Simulation summary

At the r2SCAN+rVV10 level, the band of the symmetric Si-C stretch of CH3 bonded to Si (one mode per cell) at the reacting site after the step SiMe3(NMe2) → SiMe3* + NMe2* on bare InAs(110) (1.6 nm² cell) (remark: not checked against measurements; the product may have lower forms) shows an integrated IR absorption intensity per cell, polarised along the surface normal of 3.8 km/mol.

According to PBEsol on HSE06 geometries, the $\mathrm{S_{O}}$-$\mathrm{Zr_{Hf}}$ complex in monoclinic HfO$_2$ (charge +1, spin 1/2, on the O site with 3 Hf at a mean 2.08 Å, about C1 symmetry, nucleus: O with 3 Hf at 2.16 to 2.27 Å and 1 Zr at 2.23 Å, 2.82 Å from the atom with the most spin) (remark: this charge is never the stable one) has an isotropic ¹⁷O hyperfine constant A$_{iso}$ of -13.8 MHz, a ¹⁷O anisotropic HFCC A$_{aniso}$ (A∥ = A$_{iso}$ + 2A_aniso) of -8.46 MHz, a quadrupolar coupling constant χ of oxygen-17 of -0.59 MHz and a local spin population from Voronoi analysis of 0.058 electrons.

At the rev-vdW-DF2 level, the reaction Ru(C6H6)(tmm)* → Ru(cyclo[CCHCHCHCHCH])(tmm)* + H* on Ru(0001) precovered with 7.5 NH per nm² (1.59 nm² cell, tmm: trimethylenemethane) (remark: this method missed its lab check on clean surfaces' barriers; the layer has a lower arrangement that the search missed; the barrier may be too high, as the path starts above the reactants' lowest state; any barrier to entering the layer is left out) shows a transition-state energy referenced to the vapour-phase reactant of -0.24 eV.

At the PBEsol on r2SCAN geometries level, Re migration by the interstitial mechanism in VN (space group P-6m2) (remark: not checked against measurements; a lower path may be missing) shows a 3D migration barrier of 2.68 eV and a dissolution energy of Re at the rate-limiting saddle point (reference: bulk rhenium) of 14.29 eV.

According to RPBE//rev-vdW-DF2, the reaction MoBr* + H* → Mo* + HBr* on Si-terminated hexagonal MoSi2(10-11) (remark: the saddle is mainly another motion than the bond's breaking) has an E$_a$ relative to separately adsorbed reactants of 2.33 eV.

According to RPBE//r2SCAN+rVV10, the reaction O-H* + Sn(tBu)(NMe2)3 → O-Sn(tBu)(NMe2)2* + HNMe2 (first ligand exchange) on amorphous InGaZnO4 with 6.9 OH per nm² (1.16 nm² cell) (remark: not checked against measurements; one patch of a glass that a learned potential made) has a reactant E$_{ad}$ (negative for exothermic adsorption) of 0.55 eV, an E(separated products) − E(separated reactants) of 0.33 eV, a reaction energy ΔE at the best site sampled, with reactants and products at infinite separation of -0.61 eV, a ΔE (separated reactants → adsorbed products, before desorption) of 0.32 eV and a gaseous product desorption energy of 0.01 eV.

According to r2SCAN ΔSCF, Mg on In's site next to interstitial H in zinc-blende InP (space group F-43m) (charge 0, atom: P with 1 H at 1.41 Å and 3 In at 2.58 Å, 1.4 Å from the defect) (remark: such values missed their lab check, which had only other elements; one k-point can split like atoms by about 0.3 eV) has a P 2p binding energy shift with respect to the pristine bulk of 0.83 eV, a P 2p BE shift due to initial-state effects, relative to the perfect lattice of 0.54 eV and a core-hole screening component of the phosphorus 2p XPS chemical shift vs. the defect-free crystal of 0.29 eV.

At the RPBE level, an O vacancy close to the interface between Al$_2$O$_3$ and the cation-terminated (001) surface of In$_{0.5}$Ga$_{0.5}$As (2.0 Å into the amorphous Al2O3 from interface 1, the upper cation-terminated (001) face of In0.5Ga0.5As against Al2O3, total charge 0, reaction: the O vacancy + H2 → 2 H on its cations) (remark: one path at one site in one model; not checked against measurements) shows a barrier for the forward reaction of 0.68 eV, an E$_a$,rev of 1.42 eV and a total-energy change from initial to final state of -0.74 eV.

According to transition-state theory on PBEsol with r2SCAN+rVV10's prefactor, a single Fe adatom at a close-packed step of Pt(100) (remark: the same calculation in r2SCAN+rVV10 missed its lab check on barriers; the prefactor is assumed, and may be tenfold off) has a k$_{ex}$,down per path (T = 25 °C) of 0.022 s⁻¹, a k$_{ex}$,down per path (T = 100 °C) of 17 s⁻¹, a k$_{ex}$,down per path (T = 250 °C) of 33000 s⁻¹ and a k$_{ex}$,down per path (T = 400 °C) of 2.2e+06 s⁻¹.

According to RPBE, a threefold-coordinated Si atom with one dangling bond and three O neighbours, near the interface between SiO$_2$ and Si$_{0.75}$Ge$_{0.25}$(001) strained to the Si lattice (3.6 Å into the amorphous SiO2 from interface 2, total charge 0, reaction: Si-H + NH3 → Si-NH2 + H2) (remark: one path at one site in one model; not checked against measurements) has a TS energy vs. isolated neutral passivated site + NH$_3$(g) of 1.87 eV.

According to HSE06 on r2SCAN geometries, a Ga atom (bonded to 4 O; 3.86 Å from the defect) at an O vacancy holding two H (charge 0; as two H on metals; the missing O was bonded to 1 In and 2 Ga; nearest metals Ga at 1.9 Å, Ga at 2.0 Å, In at 2.5 Å, In at 3.1 Å and In at 3.3 Å) in amorphous In-Ga oxide (In:Ga = 2:1) (remark: such values missed their lab check; a learned potential made the glass) has a ⁷¹Ga quadrupole coupling C_Q (eQV_zz/h) of 30.6 MHz.

At the ωB97X-D3(BJ) level, the transition state of the gas-phase protolysis Al(CH3CH(CH3)O)(CH3)2 + CH3SH → Al(CH3CH(CH3)O)(CH3S)(CH3) + CH4 (singlet reaction channel) shows a breaking aluminum–carbon bond distance of 2.09 Å, a Mayer bond index of the breaking Al···C bond of 0.72, a breaking hydrogen–sulfur bond distance of 1.59 Å, a Mayer bond index of the breaking H···S bond of 0.52, a d(Al–S) of the forming bond of 2.37 Å and a MBO of the forming Al–S bond of 0.64.

According to PBEsol on rescaled r2SCAN geometries, a free-standing 1.87 nm thick (110) film of OsSi (space group Pm-3m) (9 atomic layers, 300 K, current along [1-10]) (remark: not checked against measurements) has a ballistic conductance per unit width of 12.0 G₀/nm, a conductance per unit cross-section in the ballistic limit of 0.496 ×10¹⁵ S/m², a ballistic conductance per unit area relative to bulk of 1.05 and a CRTA conductivity divided by the bulk value at identical τ of 0.611.

According to r2SCAN-D4//ωB97X-D3(BJ), the gas-phase proton-transfer reaction TaCl$_4$I + HI → TaCl$_3$I$_2$ + HCl (remark: the same calculation in ωB97M-V missed its lab check on transition metals' reaction enthalpies) has an enthalpy change from reactants to products at 298 K of 15.8 kJ mol⁻¹.

At the PBEsol on HSE06 geometries level, $\mathrm{Hg_{Si}}$ in 4H-SiC (4H polytype, charge 0, spin 1, on the hexagonal site of Si, about Cs symmetry, nucleus: C with 3 Si at 1.84 to 1.86 Å and 1 Hg at 2.19 Å, 3.54 Å from the atom with the most spin, mean of 2 alike) shows a ¹³C isotropic hyperfine parameter a$_{iso}$ of 10.6 MHz, a b(¹³C) (where A∥ = a + 2b) of 13.1 MHz and a local spin population from Voronoi analysis of 0.304 electrons.

At the HSE06 level, a Ga vacancy near the interface of HfO2 on GaN(0001) (6.1 Å into the GaN from interface 1, the Ga face, (0001), of GaN against HfO2, at a site bonded to 4 N) (remark: one site in one model; the defect moves or rebonds away from this site; this method missed its lab check) shows a vertical transition level relative to the valence band maximum of GaN, q = +4 → +3 of 1.02 eV, an E(q = +3, geometry of q = +4) − E(q = +3, relaxed geometry) of 0.71 eV, a vertical transition level relative to the valence band maximum of GaN, q = +3 → +4 of -0.37 eV, an E(q = +4, geometry of q = +3) − E(q = +4, relaxed geometry) of 0.68 eV and a 1D configuration coordinate offset ΔQ, charge states +4/+3 of 2.2 amu^½ Å.

At the HSE06 ΔSCF level, a Si atom (bonded to 1 O at 1.63 Å, 1 C at 1.86 Å and 2 Ge at 2.37 Å; bonded to the added C; 0.4 Å into the Si0.75Ge0.25 from the Si0.75Ge0.25/SiO2 interface at the channel's lower face) at a Si dangling bond (backed by two Ge and one O) with added CH3 (charge 0; 1.1 Å into the amorphous SiO2 from the Si0.75Ge0.25/SiO2 interface at the channel's lower face) in a stack of HfO$_2$/SiO$_2$ dielectric stack on the (001) surface of Si$_{0.75}$Ge$_{0.25}$ constrained in plane to the Si lattice constant (remark: atoms' shifts narrowly missed their lab check; one small model of the interface; the alloy is an ordered stand-in; the frozen core made Si's shifts 12% too large in test molecules) shows a Si 2p core-level shift relative to the mean binding energy inside defect-free Si$_{0.75}$Ge$_{0.25}$ of 0.97 eV.

At the LDA level, perovskite BaTiO3 with 1 Nb for Ti and 1 N for O in 8 formula units (lowest arrangement found, stress-free, space group Cm, pseudocubic axes a ≤ b ≤ c, single domain at 0 K and fixed strain) (remark: the same calculation in r2SCAN+rVV10 missed its lab check; seems to include a switch that may be irreversible; the cell is polar, so this may be a frozen ferroelectric's response) shows an effective dielectric constant along the b axis over a ±1 MV/cm field range of 221, a P$_{ind}$ along b (E = 1 MV/cm, stiffer sense) of 5.91 μC cm⁻², an ESD at 1 MV/cm along b (stiffer bias polarity) of 2.74 J/cm³, an induced polarization ΔP at E = 1 MV/cm in the more polarizable sense of b of 32.96 μC cm⁻² and a stored energy density U under an electric field of 1 MV/cm in the more polarizable sense along b of 4.09 J/cm³.

According to LAK on r2SCAN geometries, an O atom (bonded to 1 In and 3 Zn; 3.14 Å from the defect) at an O vacancy holding one H (charge -1; as H on metal; the missing O was bonded to 3 Zn; nearest metals Zn at 1.7 Å, Zn at 1.7 Å, Zn at 2.8 Å, Zn at 3.1 Å and In at 3.1 Å) in amorphous In-Zn-O with In:Zn = 1:2 (remark: such values missed their lab check; a learned potential made the glass; it may ionize in a larger cell; metals trap two of the electrons, and in HSE06 such forms are almost never as stable as charge +1; includes a lasting rearrangement of the glass) has a C_Q(¹⁷O) of 1.62 MHz.

At the HISS level, Au on Zr's site in monoclinic ZrO2 (space group P21/c) (net spin 1 μB at charge -2 and 0 μB at charge -3, in a metastable form at charge -3) (remark: the host also self-traps holes; such barriers missed their lab check, and real ones can be far lower) shows a ΔE$_b$ for hole capture, q = -3 (classical, from potential energy curves along the configuration coordinate) of 2.04 eV and a Marcus barrier for hole capture in charge state -3 of 1.33 eV.

At the G0W0@ωB97X-D3(BJ)//ωB97X-D3(BJ) level, gaseous ReBr4 (name: rhenium tetrabromide) (remark: not checked against measurements) shows an ionization energy of occupied level 19, counted from the highest, degenerate levels grouped of 24.7 eV.

At the ωB97M-V/SMD//B3LYP-D4 level, the first transition state of Si-O bond breaking in the aqueous etching of SiO$_2$ by H$_3$PO$_4$ (modeled with the Si(OH)$_3$-OSi(OH)$_3$ cluster) (4 further explicit waters, etchant at 1 mol/L, associative path; at this point: Si-O forms and H transfer) shows a WBI of the Si–O bond to the leaving group of 0.71, an intrinsic atomic orbital partial charge on the central silicon atom of 1.92 e, a leaving-oxygen IAO charge of -1.02 e and a Wiberg bond index of the forming Si–O bond of 0.21.

At the RPBE//r2SCAN+rVV10 level, the reaction Hf(OCH3)3* + F* + Si(CH3)3(OCH3)(g) → Hf(OCH3)4* + SiF(CH3)3(g) at a top Hf atom (originally bonded to 6 F) on HfF$_4$(-111) (lateral cell area of 1.78 nm²) (remark: not checked against measurements; a state may be metastable) shows a ΔE of ligand uptake of 0.32 eV.

According to r2SCAN-D4//ωB97X-D3(BJ), the gas-phase protolysis TaHCp2Cl2 + HCl → TaCp2Cl3 + H2 (remark: the same calculation in ωB97M-V missed its lab check on transition metals' reaction enthalpies) has an enthalpy change from reactants to products at 298 K of -42.7 kJ mol⁻¹.

At the transition-state theory on rev-vdW-DF2//r2SCAN+rVV10 level, the reaction O-AlMeCl* + N2O → O-AlCl(OMe)* + N2 (oxidant's insertion; following O-H* + AlMe2Cl → O-AlMeCl* + CH4; the grafted Al is bonded to one O and one OH of the surface) on α-cristobalite SiO$_2$(101) with a single-silanol density of 4.9 nm⁻² (periodic cell with a 1.63 nm² cross section) (remark: not checked against measurements) shows a log10 of the barrier-crossing rate in s⁻¹ per vacant site from the gas phase at 100 °C and 1 Torr of -16.2, a log10 of the barrier-crossing rate in s⁻¹ per vacant site from the gas phase at 200 °C and 1 Torr of -12.2, a log10 of the barrier-crossing rate in s⁻¹ per vacant site from the gas phase at 300 °C and 1 Torr of -9.6, a log10 of the barrier-crossing rate in s⁻¹ per vacant site from the gas phase at 400 °C and 1 Torr of -7.7, a log_10 k(100 °C) for barrier crossing by the adsorbed reactant (k in s⁻¹) of -8.7 and a log_10 k(200 °C) for barrier crossing by the adsorbed reactant (k in s⁻¹) of -4.2.

At the ωB97M-V/C-PCM//B3LYP-D4 level, H$_3$PO$_4$ attack on a Ti(OH)$_3$-OTi(OH)$_3$ cluster representing TiO$_2$ with Ti–O bond rupture in aqueous medium (1 further explicit water, etchant at 1 M, pathway in which the metal is attacked first by the new group) (remark: this method missed its lab check; the change with temperature is unreliable; rough, as its top isn't a saddle; B3LYP-D4 and ωB97M-V disagree, so the saddle may be misplaced; the metal has fewer neighbors than in many solids, so may react far more easily than its film; the metal may hold too few waters; ωB97M-V's barriers on metals are below measured ones; forms with a further bridge, which can be much lower, were left out) shows a log10(k$_{Eyring}$/s⁻¹) per bond at 80 °C with 1 mol/L etchant of 4.3 and a log10(k$_{Eyring}$/s⁻¹) per bond at 160 °C with 1 mol/L etchant of 5.9.

At the r²SCAN level, the $\mathrm{N_{As}}$-$\mathrm{O_{As}}$ complex in As1 Ga1 (charge +1, Cs symmetry, local vibrational mode: the 3rd highest of 6, shared by the defect's N and O) shows a Δω$_{harm}$ (¹⁴N → ¹⁵N at the defect N) of -2.6 cm-1 and an isotopic shift in harmonic frequency when the defect's ¹⁶O is replaced by ¹⁸O of -5.1 cm-1.

According to HSE06 ΔSCF, an Al atom (bonded to 4 O at 1.73 to 1.81 Å; 2.1 Å from the defect's centre; 4.0 Å into the amorphous Al2O3 from the interface) at an O vacancy (charge +2; 4.4 Å into the amorphous Al2O3 from the interface) in a stack of non-crystalline Al$_2$O$_3$ on the (-201) plane of beta-phase Ga$_2$O$_3$ (remark: atoms' shifts narrowly missed their lab check; one small model of the interface; the glass has partly ordered; the frozen core made Al's shifts 12% off in test molecules) has an Al 2p XPS peak shift toward higher binding energy from the average position inside the amorphous Al$_2$O$_3$ before the defect is introduced of 1.45 eV.

At the HSE06 level, an O atom (bonded to 1 Si at 1.60 Å and 1 Hf at 1.97 Å with an angle of 128°; 2.3 Å from the defect's centre; at the SiO2/HfO2 interface nearest the channel's upper face) at an O vacancy (charge 0; 0.1 Å into the amorphous SiO2 from the SiO2/HfO2 interface nearest the channel's upper face) in a stack of film of HfO$_2$ on SiO$_2$-covered Si(001) (remark: one small model of the interface) shows a ground-state IAO charge of O of -0.83 e.

According to HISS, a V_O + NH complex near the a-HfO$_2$/a-In$_2$O$_3$ interface (0.6 Å from interface 1 on the amorphous In$_2$O$_3$ side) (remark: one site in one model; the passivant doesn't stay bonded at the defect; the defect moves or rebonds away from this site; includes a wider rearrangement of the stack; the same calculation in HSE06 missed its lab check) has a (+6/+5) charge transition level above the a-In$_2$O$_3$ VBM of 1.28 eV.

At the r²SCAN level, an In atom (with a share of the trapped electrons; neighbours O at 2.08, 2.13 and 2.18 Å; nearest metal In at 2.92 Å; 1.67 Å from the defect) at an O vacancy (charge 0; the missing O was bonded to 4 In; nearest metals In at 1.7 Å, In at 2.1 Å, In at 2.1 Å, In at 2.3 Å and Ga at 3.3 Å) in amorphous mixed oxide of indium, gallium and zinc in the atomic proportions 3:2:1 (remark: not checked against measurements; a learned potential made the glass; with the core hole its sign may differ) shows an initial-state chemical shift of the In 1s binding energy from its mean in the defect-free film of 0.33 eV and an In 1s binding energy shift in the initial-state approximation, relative to the same atom without the defect of 0.47 eV.

According to PBEsol ΔSCF on HSE06 geometries, an O atom (bonded to 3 Hf at 2.00 to 2.29 Å; 2.4 Å from the defect's centre; 1.7 Å into the amorphous HfO2 from the interface) at interstitial H (charge -1; 0.4 Å into the amorphous SiO2 from the interface) in a stack of amorphous HfO2 on amorphous SiO2 (remark: atoms' shifts narrowly missed their lab check; one small model of the interface; includes a wider rearrangement of the stack) has a total minus initial-state O 1s BE shift, both measured from the mean line inside the amorphous HfO$_2$ with the defect absent of -0.03 eV.